SiHI2 adsorbed on the mixed nickel/silicon-terminated (111) face of NiSi already covered with 1.7 CH2CHCH2 species per square nanometer, surface cell area 1.16 nm²; rev-vdW-DF2 (remark: an adsorbed state may be short-lived); shortest adsorbate-to-substrate Si–Ni bond distance 2.24 Å; shortest Si_ads–Si_surf distance 2.92 Å; shortest adsorbate-to-substrate I–Si bond distance 3.13 Å; longest iodine-silicon bond length in the adsorbate 2.62 Å; internal Si-H bond length of the adsorbate 1.50 Å